PET-OMAD-S (machine-learned potential) gives hexagonal Ag2 Ga1 In1 Ti2 (No. 187) an isotropic shear modulus μ (Hill approximation) of 44.85 GPa, a Young's modulus E in the Hill approximation of 118.2 GPa, an elastic constant C11 of 193.2 GPa, an elastic constant C12 of 100.0 GPa, an elastic constant C13 of 60.54 GPa and an elastic constant C33 of 156.7 GPa.
PBEsol predicts that trigonal Al2 O6 W1 (No. 162) has a bulk modulus of 256 GPa.
PET-OMAD-S (machine-learned potential) gives Hf2Ta2CN (Cmmm) an average volume per atom of 14.5 Å3/atom.
HSE06 predicts that Sr2PdSn3 (Cm) has an enthalpy of formation of -0.69 eV per atom.
r2SCAN predicts that cubic Au1 Ca1 Ga1 La1 (No. 216) has a lowest zone-center optical phonon frequency (negative if imaginary) of 58.45 1/cm.
HSE06 gives trigonal Al8 As3 P4 Sb1 (No. 156) an average volume per atom of 22.4 Å3/atom.
HISS+SOC gives trigonal Cd2 Ra1 Sb2 (No. 164) a computed E_gap of 0.49 eV.
r2SCAN predicts that Al2NP (P3m1) (+1.6% biaxial strain in the (11-20) plane) (remark: without LO-TO splitting) has an ω_max(Γ) of 639 1/cm.